BaYb2NiO5(100) surface (space group Immm), 3.7 Å film; r²SCAN (remark: doubtful: the cell isn't fully relaxed); E_surf 1.28 J m⁻²
Nb2VSi2(100) surface (space group P4/mbm), 13.0 Å film; GGA-PBEsol; E_surf 2.83 J m⁻²
orthorhombic barium vanadium sulfide(110) surface, 23.0 Å film; AM05 (remark: doubtful: it includes the strain energy of another functional's geometry); E_surf 0.32 J m⁻²
KLiMgO2(110) surface (space group C2/m), 9.5 Å film; r²SCAN+D4; E_surf 1.40 J m⁻²
Mg2Sn2GeO8(100) surface (space group C2/m), 10.0 Å film; HISS (remark: doubtful: it includes the strain energy of another functional's geometry); E_surf 0.76 J m⁻²
IrAsTe(010) surface (space group P21/c), 12.3 Å film; GGA-PBEsol; E_surf 1.37 J m⁻²
calcium metaplumbate (CaPbO3) (space group Pnma), (100) slab, 5.9 Å film; DFT-LDA (remark: doubtful: it includes the strain energy of another functional's geometry); E_surf 1.21 J m⁻²
In3AsS2(100) surface (space group Immm), 7.9 Å film; GGA-PBEsol; E_surf 0.47 J m⁻²
KLuO2(11-20) surface (space group P63/mmc), 5.0 Å film; r²SCAN; E_surf 1.36 J m⁻²
Cd2Zn3S3Se2(11-20) surface (space group R3m), 8.0 Å film; HSE; E_surf 0.31 J m⁻²
VTe4(100) surface (space group P4/mcc), 6.4 Å film; r²SCAN (remark: doubtful: it includes the strain energy of another functional's geometry); E_surf 0.07 J m⁻²
Rb2MnHgCl6(100) surface (space group Fm-3m), 14.4 Å film; r²SCAN+rVV10 (remark: not the ground state); E_surf 0.36 J m⁻²
MgPb4S2Se3 (space group R3m), (11-20) surface, 4.2 Å film; HSE (remark: doubtful: the cells may differ in a second way, such as a distortion that only some of them made, so their differences needn't come from the stated change); E_surf 0.15 J m⁻²
Sc2InAl2N5(010) surface (space group Imm2), 8.8 Å film; r²SCAN+D3(BJ)-ATM (remark: doubtful: it includes the strain energy of another functional's geometry); E_surf 1.28 J m⁻²
Ba2PbF6(001) surface (space group Immm), 19.2 Å film; r²SCAN; E_surf 0.51 J m⁻²
C40 tantalum digermanide(11-20) surface, 9.1 Å film; GGA-PBEsol; E_surf 1.69 J m⁻²
FePd6Zn5(100) surface (space group C2/m), 13.0 Å film; PET-OMat-S (machine-learned potential); E_surf 1.07 J m⁻²
Cd5SSe4(100) surface (space group I-4m2), 8.5 Å film; r²SCAN; E_surf 0.37 J m⁻²
Fe6ZrGe4(0001) surface (space group R-3m), 19.7 Å film; PET-OMat-S (machine-learned potential) (remark: not the ground state); E_surf 1.33 J m⁻²
CaCo4In6 (space group I-42m), (001) surface, 14.3 Å film; HSE (remark: doubtful: it includes the strain energy of another functional's geometry); E_surf 1.07 J m⁻²
CaMgYZn (space group P4mm), (110) surface, 7.6 Å film; r²SCAN; E_surf 0.86 J m⁻²
Ti6In2O(111) surface (space group Fm-3m), 4.8 Å film; r²SCAN+rVV10; E_surf 2.17 J m⁻²
indium(III) telluride (In2Te3) (space group R-3c), (10-11) slab, 12.2 Å film; vdW-DF (remark: doubtful: it includes the strain energy of another functional's geometry); E_surf -0.06 J m⁻²
Hf6NO(10-10) surface (space group R-3), 8.0 Å film; r²SCAN+D3(BJ) (remark: doubtful: it includes the strain energy of another functional's geometry); E_surf 2.55 J m⁻²
UGeTe (space group I4/mmm), (100) surface, 6.1 Å film; GGA-PBEsol; E_surf 1.28 J m⁻²
Ag7Al(100) surface (space group I4/mmm), 6.1 Å film; EAM (force field); E_surf 0.98 J m⁻²
TaAlB(100) surface (space group Cmcm), 9.9 Å film; GGA-PBEsol; E_surf 3.10 J m⁻²
CoPt8(100) surface (space group I4/mmm), 12.4 Å film; MACE-MPA-0 (machine-learned potential); E_surf 2.12 J m⁻²
Ti5RhSb2(101) surface (space group I4/mcm), 9.2 Å film; GGA-PBEsol; E_surf 1.75 J m⁻²
TiNb2Ga4(101) surface (space group I4/mmm), 12.6 Å film; r²SCAN+SOC (remark: doubtful: it includes the strain energy of another functional's geometry); E_surf 1.64 J m⁻²
Pd7Cu4In (space group P-1), (001) surface, 19.8 Å film; optPBE-vdW (remark: doubtful: it includes the strain energy of another functional's geometry); E_surf 1.42 J m⁻²
Ta2Co3Cu3 (space group Cm), (010) surface, 7.2 Å film; DFT-LDA (remark: doubtful: it includes the strain energy of another functional's geometry); E_surf 3.20 J m⁻²